HSE06 gives orthorhombic Cu2ZnSnSe2S2 (Fmm2) an enthalpy of formation of -0.5 eV per atom.
Boltzmann equation in the hybrid HSE06 predicts that rock salt EuO (temperature: 600) has an average fractional linewidth Γ/ω at T = 600 K from the HSE06 phonon BTE of 10.90 %.
HSE06 gives orthorhombic HfSnO4 (Pmn2_1) a calculated Eg of 4.1 eV.
r2SCAN+rVV10 gives monoclinic Bi3AsSe2 (C2/c) an enthalpy of formation of -0.1 eV per atom.
r²SCAN predicts that cubic ErIrBe4 (F-43m) has a bulk elastic modulus of 152 GPa.
r²SCAN gives tetragonal V5MoSi2 (P-4m2) (remark: the magnetic order is undecided) a site magnetic moment (max.) of 0.13 Bohr magnetons, a μ_0M_s of 0.07 T, a Fermi-level spin polarization magnitude of 32 % and a ferromagnetic stabilization energy relative to the lowest competing magnetic order of 1 meV per magnetic atom.
r2SCAN+rVV10 predicts that orthorhombic Li3ScTiV3Co5Ge5 (Imm2) has a density of 6.29 g/cc, a formation energy with respect to competing phases of 137 meV per atom, a cohesive energy of 4.44 eV per atom and a total density of states (TDOS) at EF of 0.10 per eV per atom.
r2SCAN+rVV10 gives orthorhombic Pt3S4 (Cmmm) an enthalpy of formation of -0.3 eV per atom.
HSE06 gives orthorhombic Mn3GeO8 (Cmmm) a calculated Eg^dir of 2.08 eV, a bandgap calculated with spin–orbit coupling (SOC) of 2.08 eV, a density of 5.53 g/cc and a formation energy with respect to competing phases of 4 meV per atom.
Boltzmann equation in r2SCAN+U gives trirutile-type NiTa2O6 (remark: without scattering by spins) a directionally averaged κL at 300 K (BTE, r2SCAN+U) of 6.73 W/(m K) and an average κ_lat (r2SCAN+U, 300 K, grain size 20 nm) of 3.4 W/(m K).
HSE06 predicts that triclinic GeSiB2As4O13 (P1) has a total (electronic + ionic) dielectric constant of 4.
r²SCAN predicts that tetragonal Hf5Si3 (I4/mcm) has a magnetization M of 0.0 μB/atom.